* Li4NH in I41/a, (110) surface, 8.5 Å film: DFT (PBEsol) electron affinity 1.62 eV